Calculated properties

When GaZnRuIr (F-43m) (-2% biaxial strain in the (110) plane) is calculated with OFR2, the N(E) within ~0.2 eV of E_F is 0.903 states/eV per atom and the Fermi velocity averaged over the Fermi surface is 4.426 10⁵ m/s.
We ran OFR2 on Sn4AuCo2 (R-3m) and found that its N(E) within ~0.2 eV of E_F is 0.516 states/eV per atom.
When VNbBr6 (Fm-3m) (at 1 GPa) is calculated with TM, the N(E) within ~0.2 eV of E_F is 0.573 states/eV per atom, the electron spin polarization in an energy window around E_F is -77.91 % and the largest local magnetic moment (spin contribution) is 2.441 μ_B.
When GaCo4Pt4 (I4/mmm) is calculated with hybrid DFT (HSE06), the N(E) within ~0.2 eV of E_F is 0.309 states/eV per atom, the electron spin polarization in an energy window around E_F is -28.12 % and the largest local magnetic moment (spin contribution) is 2.404 μ_B.
We ran DFT (r2SCAN) on C15 Al2Pu (remark: not the ground state; doubtful: the average over energy may be far from the value at the Fermi level itself, and can even change the other way) and found that its N(E) within ~0.2 eV of E_F is 0.872 states/eV per atom.
We ran vdW-DF-cx on W2Ca2N5 (C2/m) (+3% shear strain between [010] and [001]) and found that its N(E) within ~0.2 eV of E_F is 0.183 states/eV per atom.
We ran DFT (r2SCAN) on IrBa2O4 (I4/mmm) (+0.8% biaxial strain in the (100) plane) and found that its N(E) within ~0.2 eV of E_F is 0.503 states/eV per atom, its E(ε) − E(0) is 1.205 meV per atom and its mean in-plane stress (negative in compression) is 1.530 GPa.
We ran DFT-PBEsol on Ta3Ru2CN4 (P3m1) and found that its N(E) within ~0.2 eV of E_F is 0.682 states/eV per atom.
When PbZn2SnS4 (Pmmm) (on the lattice of PbCd2SnS4) is calculated with optPBE-vdW, the N(E) within ~0.2 eV of E_F is 0.222 states/eV per atom.
When Zr2VNi3 (R-3m) is calculated with MVS, the N(E) within ~0.2 eV of E_F is 1.229 states/eV per atom.
We ran vdW-DF3-opt2 on cadmium oxide (Fm-3m) (+2% biaxial strain in the (001) plane, other dimensions held) and found that its N(E) within ~0.2 eV of E_F is 0.248 states/eV per atom, its Fermi velocity averaged over the Fermi surface is 2.198 10⁵ m/s, its E(ε) − E(0) is 9.080 meV per atom and its mean in-plane stress (negative in compression) is 5.315 GPa.
We ran MN15-L on Sr2RhCdN (P4/mmm) (-1% uniaxial strain along [001]) and found that its N(E) within ~0.2 eV of E_F is 0.408 states/eV per atom.
When RuNiLaGe2 (I-4m2) is calculated with DFT (r2SCAN), the N(E) within ~0.2 eV of E_F is 0.522 states/eV per atom, the G_H is 65.20 GPa, the Hill-averaged Young's modulus is 164.9 GPa, the C11 is 206.1 GPa, the C12 is 83.14 GPa and the C13 is 88.98 GPa.
When MoTiSnS6 (P3m1) (on the lattice of SnZrMoS6) is calculated with hybrid DFT (HSE06), the N(E) within ~0.2 eV of E_F is 0.164 states/eV per atom.
When Pd3Cu3Au2 (Cmmm) (-1% biaxial strain in the (001) plane) is calculated with LAK, the N(E) within ~0.2 eV of E_F is 0.352 states/eV per atom.
We ran DFT-PBEsol on Ti2FeCo (P4/mmm) (on the lattice of Ti2FeIr) and found that its N(E) within ~0.2 eV of E_F is 0.740 states/eV per atom, its Fermi velocity averaged over the Fermi surface is 2.924 10⁵ m/s, its electron spin polarization in an energy window around E_F is 44.25 %, its largest local magnetic moment (spin contribution) is 0.865 μ_B, its spin-orbit-induced magnetic anisotropy energy (positive for an easy axis) is -0.001 meV per atom and its MAE per unit volume (positive for easy-axis anisotropy) is -0.010 MJ/m³.